DFT results

RPBE predicts that SrNiSn₃ (100) (space group I4mm, tetragonal) has an adsorption energy of whole CO2 in RPBE of -0.59 eV.
RPBE gives L12 ScPt₃ (111) an adsorption energy of whole CO2 in RPBE of -0.19 eV.
RPBE predicts that BaGe₂ (210) (space group Pnma, orthorhombic) has an adsorption energy of whole CO2 in RPBE of -0.16 eV.
RPBE gives HfGa (100) (space group Pbcm, orthorhombic) an adsorption energy of whole CO2 in RPBE of -1.23 eV.
RPBE gives ZrZnAl₂ (111) (space group P4/mmm, tetragonal) an adsorption energy of whole CO2 in RPBE of -0.46 eV.